r2SCAN+rVV10 gives W2NbTaS8 in #25 a unscreened plasma energy of free electrons of 2.12 eV, a least unscreened plasma energy over polarisations of 0.46 eV, a lowest plasmon of 0.98 eV, a width of clear window above plasmon of 0.00 eV, a sunlight absorbed by an opaque piece of 69 % and a daylight through a 10 nm film of 64 %.
r2SCAN gives Ti4C2Se in #63 a mean Bader basin volume (Ti) of 10.0 Å³, a mean Bader basin volume (C) of 14.0 Å³ and a mean Bader basin volume (Se) of 22.5 Å³.